Crystal & Symmetry & Method & Result \\
\hline
YTlS2 & P63/mmc & GGA-PBEsol & volume 25.0 Å³/atom \\
Ag₂VCrO₄ & P2/c & PBE+U & lattice constant a 6.464 Å; lattice constant b 6.116 Å; lattice constant c 5.344 Å; β of the conventional cell 104.7 ° \\